[r2SCAN+rVV10] WSi2(001) (I4/mmm) deposited on ScSb(100) (Fm-3m): work of separation W_sep = 1.49 J m-2, shortest film–substrate distance = 2.65 angstrom, interfacial contact potential = 0.301 eV
[r2SCAN+rVV10] Ti6Ge5(010) (Ibam) deposited on MoSi2(101) (I4/mmm): work of separation W_sep = 3.22 J m-2, shortest film–substrate distance = 2.28 angstrom, interfacial contact potential = -1.11 eV
[r2SCAN+rVV10 with HSE06 band edges] BaSiO3(001) (P212121)/CaF2(110) (Fm-3m) junction: valence band offset ΔEv (positive if lower in CaF2) = 2.58 eV, conduction band offset ΔEc (positive if lower in CaF2) = -0.450 eV
[r2SCAN+rVV10 with HSE06 band edges] KYS2(0001) (R-3m)/TbPO4(100) (I41/amd) junction (remark: 4f levels left out): valence band offset ΔEv (positive if lower in TbPO4) = 5.85 eV, conduction band offset ΔEc (positive if lower in TbPO4) = 1.19 eV
[r2SCAN+rVV10] TaS2(0001) (P63/mmc) deposited on LaYO3(100) (Pnma): shortest film–substrate distance = 1.61 angstrom, interfacial dipole = 2.09 eV
[r2SCAN+rVV10 with HSE06 band edges] P-3m1 SrMg2As2(10-11) on Fm-3m BaO(100), fit 2: valence band offset ΔEv (positive if lower in BaO) = 1.72 eV, conduction band offset ΔEc (positive if lower in BaO) = 0.355 eV
[r2SCAN+rVV10] BiTi8O7(010) (Cmmm) deposited on FeAs2(010) (Pnnm) (remark: this method failed a lab check: work of separation): work of separation W_sep = 1.48 J m-2
[r2SCAN with HSE06 band edges] Rh2Si in contact with InAlP2(110) (remark: this method failed a lab check: a barrier's change between two contacts on one III–V crystal; this method failed a lab check: a barrier's change between two nitrides or other such compounds on Si or Ge): Schottky barrier to the conduction band = 0.896 eV, Schottky barrier to the valence band = 1.34 eV
[r²SCAN] Hf on SiGe(001): interfacial energy per unit area (γ_int) = -1.05 J m-2
[r2SCAN+rVV10] BaPd(010) (Cmcm) deposited on SrY2O4(100) (Pnma), lattice match 3: shortest film–substrate distance = 2.36 angstrom, interfacial dipole = 1.15 eV
[r2SCAN+rVV10] ScF3(110) (Pm-3m) deposited on CdTe(110) (F-43m): work of separation W_sep = 0.452 J m-2, shortest film–substrate distance = 2.30 angstrom, interfacial dipole = 1.56 eV
[r²SCAN] rhombohedral barium tantalum oxide (Ba3Ta2O8) (R-3m): misfit strain for the best symmetry-preserving match to 4H-SiC(0001) = 1.3 %, minimum coincidence cell area A_min on 4H-SiC(0001) for a misfit of at most 2% = 33 Å², ε_misfit on 4H-SiC(0001) (best simple match with symmetry retained) = 1.3 %, lattice mismatch strain on 4H-SiC(0001) (best simple match) = 1.3 %
[HSE06 with r2SCAN's spin-orbit shift] vertical MoSSe/PtTeS heterostructure of monolayers: calculated energy gap of PtTeS = 1.23 eV, calculated energy gap of MoSSe = 1.94 eV
[r2SCAN+rVV10] CuAl(001) (C2/m) deposited on Pd(100) (Fm-3m): work of separation W_sep = 5.24 J m-2, shortest film–substrate distance = 2.42 angstrom, interfacial contact potential = -1.30 eV
[r2SCAN+rVV10] HfSe2(0001) (P-3m1) deposited on RbLaO2(0001) (R-3m): work of separation W_sep = 0.415 J m-2, shortest film–substrate distance = 3.57 angstrom, interfacial dipole = 3.34 eV
[r2SCAN+rVV10] P4/mmm TiAl(110) on Pmc21 InGaN2(100) [wurtzite (11-20)]: shortest film–substrate distance = 1.94 angstrom, interfacial dipole = 0.628 eV
[r2SCAN+rVV10] Mo(110) in contact with olivine-structured BeAl2O4(100) (remark: this method failed a lab check: a work of adhesion's change between two substrates): work of separation W_sep = 1.89 J m-2, work of adhesion (capped at twice the metal surface energy) = 1.89 J m-2, Young–Dupré contact angle = 116 °
[r2SCAN+rVV10] ZnTiO3(0001) (R-3) deposited on WSe2(0001) (P63/mmc): work of separation W_sep = 0.477 J m-2, shortest film–substrate distance = 2.86 angstrom, interfacial dipole = 0.567 eV
[r2SCAN+rVV10] PtSi(101) (Pnma) deposited on Ba2ZrS4(110) (I4/mmm) (remark: this method failed a lab check: work of separation): work of separation W_sep = 1.22 J m-2
[r2SCAN+rVV10 with HSE06 band edges] Na2S(111) (Fm-3m)/SrIn2P2(0001) (P63/mmc) junction, lattice match 3: valence band offset ΔEv (positive if lower in SrIn2P2) = -2.78 eV, conduction band offset ΔEc (positive if lower in SrIn2P2) = -0.194 eV
[HSE06 + SOC] InP0.9375Sb0.0625/Hg0.4375Cd0.5625S on InP0.9375Sb0.0625(110) (remark: this method failed a lab check: barrier for electrons): conduction band offset ΔEc (positive if lower in InP0.9375Sb0.0625) = -0.512 eV
[r2SCAN+rVV10] Fm-3m Ag(110) on Pn-3m Ag2O(110) (remark: this method failed a lab check: work of separation): work of separation W_sep = 1.76 J m-2
[r2SCAN+rVV10] Ag2SiS3(001) (P21/c) deposited on SiC2N4(100) (Pn-3m): work of separation W_sep = 0.314 J m-2, shortest film–substrate distance = 2.59 angstrom, interfacial dipole = -0.219 eV
[r²SCAN] W3Ga/a-HfO2 gate stack (remark: a learned potential made the glass; this method failed a lab check: effective work function on HfO₂): EWF = 3.92 eV